Task: estimate the LDA result for PtTa [P4/mmm, #123].
Answer: N(E) within ~0.2 eV of E_F 0.563 states/eV per atom and average v_F 6.426 10⁵ m/s

Task: estimate the PBEsol result for CrFe2Pt9 [P4/mmm].
Answer: net magnetization 0.96 Bohr magnetons per atom

Task: estimate the MACE-MPA-0 (machine-learned potential) result for Pd4S3Se5 [R3, #146].
Answer: B_0 70 GPa

Q: What does BLYP give for silver aluminum oxide(110) surface [I-42d, #122] (5.2 Å thick film)?
A: The electron affinity χ is 4.05 eV.

Task: estimate the PBEsol result for NbCoNiAl [F-43m].
Answer: formation energy per atom -0.41 eV atom⁻¹

Task: estimate the HSE06 result for Ag2CdGeS2Se2 [Fmm2, #42].
Answer: cell volume per atom 24.9 A^3/atom

Task: estimate the HSE06 result for AgCo2Cu [R3m, #160].
Answer: calculated band gap 0.00 eV

Q: What does HSE06 give for a Cd-for-Ga substitution (Cd_Ga) (site 1 of 3) in Ga4InLa2Pt3 [C222, #21] (1 out of 12)?
A: The N(E) within ~0.4 eV of E_F is 0.434 states/eV per atom.